Simulation summary

CuFeSc2O5 (P-6m2) by hybrid DFT (HSE06) -> magnetization M 0.00 μB/atom
Ni2Pt3 (P-3m1) by DFT (r2SCAN) -> magnetization M 0.00 μB/atom
FeAlSb (F-43m) by r2SCAN+rVV10 -> magnetization M 0.00 μB/atom
MgHfZn2 (P3) by DFT (r2SCAN) (remark: the magnetic order is undecided) -> magnetization M 0.22 μB/atom